Computed values

## Ti2Ta4W (space group #2)
r2SCAN results
imaginary part of the interband dielectric function at 3 eV: 15
imaginary part of the interband dielectric function at 5 eV: 17

## Ru2Rh3Pt4 (space group C2/m)
r2SCAN results
imaginary part of the interband dielectric function at 0.5 eV: 294
imaginary part of the interband dielectric function at 0.75 eV: 157
imaginary part of the interband dielectric function at 1 eV: 91
imaginary part of the interband dielectric function at 1.25 eV: 61
imaginary part of the interband dielectric function at 1.5 eV: 47
imaginary part of the interband dielectric function at 2 eV: 33

## SrAu3Al3 (space group Pmmn)
r2SCAN results
imaginary part of the interband dielectric function at 3 eV: 11
imaginary part of the interband dielectric function at 5 eV: 5.6

## Zr3CuAl3Ge2 (space group P-62m)
r2SCAN results
imaginary part of the interband dielectric function at 0.5 eV: 51
imaginary part of the interband dielectric function at 0.75 eV: 49
imaginary part of the interband dielectric function at 1 eV: 41
imaginary part of the interband dielectric function at 1.25 eV: 28
imaginary part of the interband dielectric function at 1.5 eV: 26
imaginary part of the interband dielectric function at 2 eV: 24

## Y6Al2ON (space group Fm-3m)
r2SCAN results
imaginary part of the interband dielectric function at 0.5 eV: 3.1
imaginary part of the interband dielectric function at 0.75 eV: 0.89
imaginary part of the interband dielectric function at 1 eV: 5.8
imaginary part of the interband dielectric function at 1.25 eV: 14
imaginary part of the interband dielectric function at 1.5 eV: 19
imaginary part of the interband dielectric function at 2 eV: 31

## CaCu4Si2 (space group #65)
r2SCAN results
imaginary part of the interband dielectric function at 3 eV: 10
imaginary part of the interband dielectric function at 5 eV: 8.0

## CaRu2GeC (space group Cmcm)
r2SCAN results
imaginary part of the interband dielectric function at 3 eV: 13
imaginary part of the interband dielectric function at 5 eV: 7.0

## BaCaPtGa (space group #38)
r2SCAN results
imaginary part of the interband dielectric function at 3 eV: 5.5
imaginary part of the interband dielectric function at 5 eV: 4.3

## Sr2Pd3AuBi4 (space group #115)
r²SCAN+rVV10 results
imaginary part of the interband dielectric function at 0.5 eV: 64
imaginary part of the interband dielectric function at 0.75 eV: 49
imaginary part of the interband dielectric function at 1 eV: 30
imaginary part of the interband dielectric function at 1.25 eV: 27
imaginary part of the interband dielectric function at 1.5 eV: 15
imaginary part of the interband dielectric function at 2 eV: 9.8

## ScZr2ZnO (space group P4/mmm)
r2SCAN results
imaginary part of the interband dielectric function at 3 eV: 17
imaginary part of the interband dielectric function at 5 eV: 6.2

## ordered CaNi2Ge0.5Si0.5 (space group #164)
r2SCAN results
imaginary part of the interband dielectric function at 0.5 eV: 16
imaginary part of the interband dielectric function at 0.75 eV: 7.2
imaginary part of the interband dielectric function at 1 eV: 5.8
imaginary part of the interband dielectric function at 1.25 eV: 9.1
imaginary part of the interband dielectric function at 1.5 eV: 15
imaginary part of the interband dielectric function at 2 eV: 9.3

## CaMgPb (space group #62)
r2SCAN results
imaginary part of the interband dielectric function at 0.5 eV: 1.5
imaginary part of the interband dielectric function at 0.75 eV: 2.0
imaginary part of the interband dielectric function at 1 eV: 2.9
imaginary part of the interband dielectric function at 1.25 eV: 7.9
imaginary part of the interband dielectric function at 1.5 eV: 17
imaginary part of the interband dielectric function at 2 eV: 32

## Ca3Cu6Ga5 (space group Immm)
r2SCAN results
imaginary part of the interband dielectric function at 3 eV: 9.6
imaginary part of the interband dielectric function at 5 eV: 5.6

## MgPd2Ga2 (space group P4/mbm)
r2SCAN results
imaginary part of the interband dielectric function at 0.5 eV: 29
imaginary part of the interband dielectric function at 0.75 eV: 35
imaginary part of the interband dielectric function at 1 eV: 44
imaginary part of the interband dielectric function at 1.25 eV: 33
imaginary part of the interband dielectric function at 1.5 eV: 24
imaginary part of the interband dielectric function at 2 eV: 17

## ZrMnRu2 (space group #123)
r2SCAN results
imaginary part of the interband dielectric function at 3 eV: 23
imaginary part of the interband dielectric function at 5 eV: 13

## Hf4InC2S (space group P-6m2)
r2SCAN results
imaginary part of the interband dielectric function at 3 eV: 11
imaginary part of the interband dielectric function at 5 eV: 8.8

## Ca7Ni4Sn13 (space group #83)
r2SCAN results
imaginary part of the interband dielectric function at 0.5 eV: 67
imaginary part of the interband dielectric function at 0.75 eV: 45
imaginary part of the interband dielectric function at 1 eV: 35
imaginary part of the interband dielectric function at 1.25 eV: 30
imaginary part of the interband dielectric function at 1.5 eV: 26
imaginary part of the interband dielectric function at 2 eV: 20

## MgIrPtB (space group #38)
r2SCAN results
imaginary part of the interband dielectric function at 3 eV: 13
imaginary part of the interband dielectric function at 5 eV: 8.4

## MoRhPt (space group #44)
r2SCAN results
imaginary part of the interband dielectric function at 0.5 eV: 49
imaginary part of the interband dielectric function at 0.75 eV: 40
imaginary part of the interband dielectric function at 1 eV: 41
imaginary part of the interband dielectric function at 1.25 eV: 45
imaginary part of the interband dielectric function at 1.5 eV: 46
imaginary part of the interband dielectric function at 2 eV: 46

## Ta4AlB (space group #124)
r2SCAN results
imaginary part of the interband dielectric function at 0.5 eV: 32
imaginary part of the interband dielectric function at 0.75 eV: 29
imaginary part of the interband dielectric function at 1 eV: 25
imaginary part of the interband dielectric function at 1.25 eV: 28
imaginary part of the interband dielectric function at 1.5 eV: 29
imaginary part of the interband dielectric function at 2 eV: 27

## La4YP5 (space group I4/m)
r²SCAN+rVV10 results
imaginary part of the interband dielectric function at 0.5 eV: 10
imaginary part of the interband dielectric function at 0.75 eV: 10
imaginary part of the interband dielectric function at 1 eV: 9.3
imaginary part of the interband dielectric function at 1.25 eV: 8.4
imaginary part of the interband dielectric function at 1.5 eV: 8.1
imaginary part of the interband dielectric function at 2 eV: 8.3

## Ta3W3Mo2 (space group #71)
r2SCAN results
imaginary part of the interband dielectric function at 0.5 eV: 53
imaginary part of the interband dielectric function at 0.75 eV: 43
imaginary part of the interband dielectric function at 1 eV: 31
imaginary part of the interband dielectric function at 1.25 eV: 30
imaginary part of the interband dielectric function at 1.5 eV: 30
imaginary part of the interband dielectric function at 2 eV: 24

## tetragonal molybdenum nickel boride
r2SCAN results
imaginary part of the interband dielectric function at 3 eV: 22
imaginary part of the interband dielectric function at 5 eV: 13

## NbFeCo (space group #74)
r2SCAN results
imaginary part of the interband dielectric function at 3 eV: 22
imaginary part of the interband dielectric function at 5 eV: 9.4

## LaSc4Zn5 (space group P4/mmm)
r2SCAN results
imaginary part of the interband dielectric function at 0.5 eV: 50
imaginary part of the interband dielectric function at 0.75 eV: 18
imaginary part of the interband dielectric function at 1 eV: 16
imaginary part of the interband dielectric function at 1.25 eV: 20
imaginary part of the interband dielectric function at 1.5 eV: 21
imaginary part of the interband dielectric function at 2 eV: 18

## Hf4Mn (space group I4/m)
r2SCAN results
imaginary part of the interband dielectric function at 0.5 eV: 65
imaginary part of the interband dielectric function at 0.75 eV: 47
imaginary part of the interband dielectric function at 1 eV: 39
imaginary part of the interband dielectric function at 1.25 eV: 23
imaginary part of the interband dielectric function at 1.5 eV: 26
imaginary part of the interband dielectric function at 2 eV: 20

## Y2HfRh5Ga2 (space group #127)
r2SCAN results
imaginary part of the interband dielectric function at 0.5 eV: 77
imaginary part of the interband dielectric function at 0.75 eV: 47
imaginary part of the interband dielectric function at 1 eV: 30
imaginary part of the interband dielectric function at 1.25 eV: 22
imaginary part of the interband dielectric function at 1.5 eV: 18
imaginary part of the interband dielectric function at 2 eV: 15

## Ir3CuGa4 (space group #139)
r2SCAN results
imaginary part of the interband dielectric function at 3 eV: 14
imaginary part of the interband dielectric function at 5 eV: 7.7

## CaLaMg2Au4 (space group #123)
r2SCAN results
imaginary part of the interband dielectric function at 0.5 eV: 76
imaginary part of the interband dielectric function at 0.75 eV: 46
imaginary part of the interband dielectric function at 1 eV: 32
imaginary part of the interband dielectric function at 1.25 eV: 14
imaginary part of the interband dielectric function at 1.5 eV: 9.0
imaginary part of the interband dielectric function at 2 eV: 6.4

## TaV4W3 (space group #47)
r2SCAN results
imaginary part of the interband dielectric function at 3 eV: 20
imaginary part of the interband dielectric function at 5 eV: 22

## Ca3Pt4Si4 (space group Immm)
r2SCAN results
imaginary part of the interband dielectric function at 3 eV: 6.5
imaginary part of the interband dielectric function at 5 eV: 5.5

## Sr2Zn5Ga (space group Cmcm)
r2SCAN results
imaginary part of the interband dielectric function at 3 eV: 8.8
imaginary part of the interband dielectric function at 5 eV: 3.8